Calculated properties

Calculations on FeCoGe2 (Cmmm, no. 65) with DFT-r2SCAN yield a magnetic moment of 0.35 μB/atom.
Calculations on V2WO7 (P2_1, no. 4) with r2SCAN+U+rVV10 yield a volume of 10.5 Å³/atom.
Calculations on Nb4Mo9N14 (P6_3/m, no. 176) with DFT-r2SCAN yield a bulk modulus of 310 GPa.
Calculations on K4LiSn2N3 (P1) with DFT-r2SCAN yield a largest atomic moment of 0.33 μB, a magnetisation of 0.00 T and a lead of parallel spins over the best other order of -33 meV per magnetic atom.
With r2SCAN+rVV10, we obtain for the (101) surface of Mo3Co4ZnGe4 (I-42m) (no spin) a work function of 4.58 eV.
Calculations on Al12W5O33 (C2/m, no. 12) with DFT-r2SCAN yield a formation energy of -2.87 eV/atom.
With DFT-r2SCAN, we obtain for W4MnSi2 (I4/mcm, no. 140) a largest atomic moment of 1.99 μB, a magnetisation of 0.00 T, a size of the spin polarisation at Fermi level of 0.00 % and a lead of parallel spins over the best other order of -13 meV per magnetic atom.
With DFT-HSE06, we obtain for HgReCl6 (R3, no. 146) a theoretical least direct gap of 2.53 eV.